one-shot HSE06 on r2SCAN+rVV10 orbitals and geometries predicts that an isolated slab with 5 metal-atom layers built from bulk P42/nmc HfO2 in the (101) orientation (Miller indices referred to a 3.6 × 3.6 × 5.2 Å cell, 3 HCl adsorbed per 45 Å² surface cell on each side) (remark: not checked against measurements; it may have no barrier to the lower form; some molecules are loosely bound and turn easily; sensitive to the arrangement of H; only metastable; the k-mesh can miss a band edge) has an ionisation energy (mean of both faces) of 8.55 eV, an electron affinity (mean of both faces) of 2.75 eV and a calculated band gap (counting any surface states) of 5.8 eV.
HSE06 on r2SCAN+rVV10 geometries gives an isolated slab with 6 metal-atom layers built from bulk P42/nmc ZrO2 in the (110) orientation (Miller indices referred to a 3.6 × 3.6 × 5.2 Å cell, 4 H2O adsorbed per 26 Å² surface cell on each side) (remark: not checked against measurements; some molecules are loosely bound and turn easily; sensitive to the arrangement of H; the k-mesh can miss a band edge) an ionisation energy (mean of both faces) of 7.34 eV, an electron affinity (mean of both faces) of 1.56 eV and a calculated band gap (counting any surface states) of 5.8 eV.
r2SCAN+rVV10 gives a free-standing (111) film of 5 cation layers cut from non-polar orthorhombic (Pbcn) Hf0.5Zr0.5O2 (indexed on a 4.9 × 5.7 × 5.2 Å cell, Hf and Zr in alternate planes, bare) (remark: the same calculation in HSE06 missed its lab check; it may have no barrier to the lower form; only metastable; the k-mesh can miss a band edge) an ionisation energy (from the bulk band edge, face with the higher vacuum level) of 7.81 eV and an ionisation energy (from the bulk band edge, face with the lower vacuum level) of 7.65 eV.